single O2 molecule in an interstitial position in amorphous 1:5 In-Zn oxide by HISS (remark: a learned potential made the glass; not checked against measurements, and a related check on crystals missed) → s.d. of the -1/-2 charge transition level (CTL) among sites beside voids 0.57 eV
interstitial O2 in amorphous InGaZnO_x (In:Ga:Zn = 5:1:6) by HSE06 (relaxed in HSE06) (remark: a learned potential made the glass; not checked against measurements, and a related check on crystals missed) → s.d. of the 0/-1 charge transition level (CTL) among sites beside voids 0.05 eV
single O2 molecule in an interstitial position in amorphous 1:1 In-Zn oxide by HSE06 (relaxed in HSE06) (remark: a learned potential made the glass; not checked against measurements, and a related check on crystals missed; the sites that gave a value needn't be typical) → s.d. of the 0/-1 charge transition level (CTL) among sites beside voids 0.34 eV
interstitial O2 in amorphous InGaZnO_x (In:Ga:Zn = 1:3:6) by HSE06 (relaxed in HSE06) (remark: a learned potential made the glass; not checked against measurements, and a related check on crystals missed) → s.d. of the 0/-2 charge transition level (CTL) among sites beside voids 0.29 eV, s.d. of the 0/-1 charge transition level (CTL) among sites beside voids 0.32 eV, s.d. of the -1/-2 charge transition level (CTL) among sites beside voids 0.38 eV
interstitial O2 in amorphous InGaZnO_x (In:Ga:Zn = 2:1:1) by DFT (r2SCAN) (remark: a learned potential made the glass; not checked against measurements, and a related check on crystals missed) → s.d. of the 0/-2 charge transition level (CTL) among sites beside voids 0.25 eV, s.d. of the 0/-1 charge transition level (CTL) among sites beside voids 0.31 eV, s.d. of the -1/-2 charge transition level (CTL) among sites beside voids 0.39 eV
O2 interstitial in melt-quenched amorphous InGaZnO4 (quench rate: 3 K/ps) by HSE06 (relaxed in HSE06) (remark: a learned potential made the glass; not checked against measurements, and a related check on crystals missed) → s.d. of the 0/-2 charge transition level (CTL) among sites beside voids 0.20 eV, s.d. of the 0/-1 charge transition level (CTL) among sites beside voids 0.23 eV, s.d. of the -1/-2 charge transition level (CTL) among sites beside voids 0.23 eV
interstitial O2 in amorphous InGaZnO_x (In:Ga:Zn = 5:1:3) by DFT (r2SCAN) (remark: a learned potential made the glass; not checked against measurements, and a related check on crystals missed) → s.d. of the 0/-1 charge transition level (CTL) among sites beside voids 0.31 eV, s.d. of the -1/-2 charge transition level (CTL) among sites beside voids 0.24 eV
an interstitial O2 molecule in amorphous Ga-Zn oxide (Ga:Zn = 1:5) by DD-PBE0 (remark: a learned potential made the glass; not checked against measurements, and a related check on crystals missed) → s.d. of the 0/-2 charge transition level (CTL) among sites beside voids 0.20 eV, s.d. of the 0/-1 charge transition level (CTL) among sites beside voids 0.22 eV, s.d. of the -1/-2 charge transition level (CTL) among sites beside voids 0.24 eV
interstitial O2 in amorphous InGaZnO_x (In:Ga:Zn = 4:1:1) by DD-PBE0 (remark: a learned potential made the glass; not checked against measurements, and a related check on crystals missed) → s.d. of the 0/-2 charge transition level (CTL) among sites beside voids 0.19 eV, s.d. of the 0/-1 charge transition level (CTL) among sites beside voids 0.19 eV, s.d. of the -1/-2 charge transition level (CTL) among sites beside voids 0.36 eV
interstitial O2 in amorphous InGaZnO_x (In:Ga:Zn = 2:3:1) by HISS (remark: a learned potential made the glass; not checked against measurements, and a related check on crystals missed) → s.d. of the 0/-2 charge transition level (CTL) among sites beside voids 0.13 eV, s.d. of the 0/-1 charge transition level (CTL) among sites beside voids 0.21 eV, s.d. of the -1/-2 charge transition level (CTL) among sites beside voids 0.27 eV
interstitial O2 in amorphous InGaZnO_x (In:Ga:Zn = 1:1:4) by hybrid DFT (HSE06) (remark: a learned potential made the glass; not checked against measurements, and a related check on crystals missed) → s.d. of the 0/-2 charge transition level (CTL) among sites beside voids 0.12 eV, s.d. of the 0/-1 charge transition level (CTL) among sites beside voids 0.15 eV, s.d. of the -1/-2 charge transition level (CTL) among sites beside voids 0.24 eV